Within r2SCAN+rVV10, the (141) face of Cu2GeTe2Se [Imm2, #44] is found to have a surface energy γ of 0.52 J/m2.
The (01-12) face of Ti5Sn2N3 [R-3m, #166] was studied in r2SCAN, where its surface energy γ equals 1.30 J/m2.
The (10-10) face of Zr2Ni3Si [P63/mmc, #194] (spin-paired calculation) was studied in PBEsol, where its surface energy γ equals 2.26 J/m2.
Within r2SCAN+rVV10, Sn4S5 [I4/m] is found to have a magnetization M of 0.00 μ_B/atom.
Na4CrO5 [P-1, #2] was studied in r2SCAN+U, where its calculated minimum direct band gap equals 0.84 eV.
Within r2SCAN+rVV10, Hg3ZnSe4 [I-42m, #121] is found to have a formation enthalpy of -0.37 eV atom⁻¹.
Li2Zn2W2O9 [P-3c1, #165] was studied in r2SCAN, where its calculated E_g equals 3.10 eV.
The (010) face of Ta4Nb7AsO28F4 [Cmm2, #35] was studied in r2SCAN, where its surface energy γ equals 0.53 J/m2.
LaPt2Zn4 [P42/mnm, #136] was studied in RPBE, where its ΔE_H (RPBE) equals -0.16 eV.
HfTaGe [Pnma, #62] was studied in r2SCAN, where its G equals 99 GPa and its E-modulus equals 250 GPa.
Cu2BeSnTe4 [I-4, #82] was studied in r2SCAN+rVV10, without spin-orbit coupling, over all directions, where its effective mass of electrons equals 0.22 m_0.
Se at the As position in luzonite Ga3AlAs4 was studied in a hydrogen-like model (on r2SCAN's band mass) (remark: a hydrogen-like estimate), where its deepest defect transition level measured from the nearer of the VBM and CBM (HSE06) equals 0.01 eV and its HSE06 selenium donor ionization energy equals 0.01 eV.
CuGa3As2Se2 [P-4m2, #115] was studied in HSE06+D3, where its calculated E_g equals 1.16 eV.
Within r2SCAN, the (31-1) face of Sc2V3O8 [C2/m, #12] is found to have an IP of 4.41 eV.
tetragonal LaC2 [I4/mmm] was studied in r2SCAN, where its formation enthalpy equals -0.32 eV atom⁻¹. Experiment gives LaC2 (I4/mmm) a formation enthalpy of -17 kcal/mol (298 K).
Sc3CP [Cmcm, #63] was studied in r2SCAN, where its largest local moment equals 0.13 Bohr magnetons, its saturation magnetisation μ_0M_s equals 0.00 T and its spin polarization ratio at the Fermi energy (absolute value) equals 0.00 %.